formula  space group  case  theory  median phonon mean free path for heat conduction [nm]  v_median of heat-carrying phonons [km/s]  median lifetime of heat-carrying phonons [ps]
cubic Cs2ZrCl6  Fm-3m  300 K  r2SCAN+rVV10  10  1.5  5.5
monoclinic Zn2VO4  C2/m  300 K  r2SCAN+U  4.5  3.0  1.6